First-principles data

Crystal  Symmetry  Case  Functional  Remark  Result
LaZnSi  P63/mmc, No. 194  -  r2SCAN  -  density of electronic states g(E) within roughly 0.2 eV on either side of the Fermi level 0.635 states/eV per atom; directionally averaged bare plasma frequency 3.425 eV; ab-plane unscreened plasma frequency 3.700 eV; ω_p ∥ c 2.792 eV; ρ_0λ averaged over transport directions 17.40 10⁻¹⁶ Ω m²; basal-plane ρλ 15.75 10⁻¹⁶ Ω m²
Sc2PN  R-3m, No. 166  -  r2SCAN  -  density of electronic states g(E) within roughly 0.2 eV on either side of the Fermi level 0.139 states/eV per atom; directionally averaged bare plasma frequency 3.147 eV; ab-plane unscreened plasma frequency 3.418 eV; ω_p ∥ c 2.520 eV; ρ_0λ averaged over transport directions 32.74 10⁻¹⁶ Ω m²; basal-plane ρλ 28.51 10⁻¹⁶ Ω m²
Si2CGe  Fmm2, No. 42  uniaxial strain ε = -2.4% along [001]  r2SCAN+D3(BJ)  -  density of electronic states g(E) within roughly 0.2 eV on either side of the Fermi level 0.029 states/eV per atom
Ti3Mo5  P4mm, No. 99  -  PBEsol  doubtful  density of electronic states g(E) within roughly 0.2 eV on either side of the Fermi level 0.973 states/eV per atom
LuO3  Cmcm, No. 63  +1% (001) biaxial strain  PBEsol  -  density of electronic states g(E) within roughly 0.2 eV on either side of the Fermi level 1.126 states/eV per atom; E_strain 0.985 meV/atom; average in-plane stress (tensile positive) 1.341 GPa
TiVInC  P63mc, No. 186  -  TM  -  density of electronic states g(E) within roughly 0.2 eV on either side of the Fermi level 0.587 states/eV per atom
Y2Cu3Al  Cm, No. 8  -  HSE06  -  density of electronic states g(E) within roughly 0.2 eV on either side of the Fermi level 0.513 states/eV per atom
InRuAs  P-62m, No. 189  -  optB88-vdW  -  density of electronic states g(E) within roughly 0.2 eV on either side of the Fermi level 0.778 states/eV per atom
C15 ZrCo2  Fd-3m  +1.6% uniaxial strain along [001], other dimensions held  HISS  -  density of electronic states g(E) within roughly 0.2 eV on either side of the Fermi level 0.652 states/eV per atom
InGaBi2  P-4m2, No. 115  -  r2SCAN+rVV10  -  density of electronic states g(E) within roughly 0.2 eV on either side of the Fermi level 0.068 states/eV per atom
MgHfZn  P4/nmm, No. 129  -  r2SCAN  -  density of electronic states g(E) within roughly 0.2 eV on either side of the Fermi level 0.513 states/eV per atom; directionally averaged bare plasma frequency 4.702 eV; ab-plane unscreened plasma frequency 5.156 eV; ω_p ∥ c 3.626 eV; ρ_0λ averaged over transport directions 13.63 10⁻¹⁶ Ω m²; basal-plane ρλ 11.73 10⁻¹⁶ Ω m²
Hf3ZrPd2  P4mm, No. 99  -  HSE06  -  density of electronic states g(E) within roughly 0.2 eV on either side of the Fermi level 0.502 states/eV per atom
HgRh2NiC  P4/mmm, No. 123  -  MS1  -  density of electronic states g(E) within roughly 0.2 eV on either side of the Fermi level 0.369 states/eV per atom
L12 Ni3Ge  Pm-3m, No. 221  -  WC  -  density of electronic states g(E) within roughly 0.2 eV on either side of the Fermi level 0.592 states/eV per atom; average band velocity magnitude at E_F 1.444 10⁵ m/s
YTiRh2  P4/mmm  -  r2SCAN  -  density of electronic states g(E) within roughly 0.2 eV on either side of the Fermi level 0.762 states/eV per atom; average band velocity magnitude at E_F 3.250 10⁵ m/s; directionally averaged bare plasma frequency 4.150 eV; ab-plane unscreened plasma frequency 3.897 eV; ω_p ∥ c 4.614 eV; ρ_0λ averaged over transport directions 12.84 10⁻¹⁶ Ω m²
LaCoIrGe2  I-4m2  -  LDA  -  density of electronic states g(E) within roughly 0.2 eV on either side of the Fermi level 0.569 states/eV per atom
TiRuAl2  Fm-3m, No. 225  lattice fixed to that of TiAgAl2  N12  -  density of electronic states g(E) within roughly 0.2 eV on either side of the Fermi level 1.574 states/eV per atom; average band velocity magnitude at E_F 1.842 10⁵ m/s; largest single-site spin moment (m_max) 0.004 Bohr magnetons
CaMgSb  I4/mmm, No. 139  -  LDA  -  density of electronic states g(E) within roughly 0.2 eV on either side of the Fermi level 0.252 states/eV per atom
Sn7Si  R3m  +1.5% biaxial strain in the (11-20) plane, other dimensions held  HSE06  -  density of electronic states g(E) within roughly 0.2 eV on either side of the Fermi level 0.032 states/eV per atom; E_strain 5.163 meV/atom; average in-plane stress (tensile positive) 1.617 GPa
SrMn2Bi2  I4/mmm, No. 139  under 0.5 GPa pressure  optB86b-vdW  -  density of electronic states g(E) within roughly 0.2 eV on either side of the Fermi level 0.186 states/eV per atom; largest single-site spin moment (m_max) 3.626 Bohr magnetons
Hf2Co  I4/mcm, No. 140  -  PBEsol  -  density of electronic states g(E) within roughly 0.2 eV on either side of the Fermi level 1.054 states/eV per atom; arithmetic mean of the Voigt and Reuss shear moduli 33.00 GPa; E_VRH 91.92 GPa; second-order elastic constant C11 197.1 GPa; second-order elastic constant C12 174.8 GPa; second-order elastic constant C13 83.92 GPa
CoSi  Pnma, No. 62  uniaxial strain ε = +0.5% along [010]  r2SCAN  -  density of electronic states g(E) within roughly 0.2 eV on either side of the Fermi level 0.490 states/eV per atom
Cu3Ag  I4/mmm  on the lattice of Pd3Ag  PBEsol  -  density of electronic states g(E) within roughly 0.2 eV on either side of the Fermi level 0.319 states/eV per atom; average band velocity magnitude at E_F 10.49 10⁵ m/s; directionally averaged bare plasma frequency 8.251 eV; ab-plane unscreened plasma frequency 8.163 eV; ρ_0λ averaged over transport directions 8.030 10⁻¹⁶ Ω m²; basal-plane ρλ 8.157 10⁻¹⁶ Ω m²
Fe3Co4Ge  P4/mmm, No. 123  under 4 GPa pressure  HLE17  -  density of electronic states g(E) within roughly 0.2 eV on either side of the Fermi level 0.508 states/eV per atom; near-E_F spin polarization -47.43 %; largest single-site spin moment (m_max) 2.985 Bohr magnetons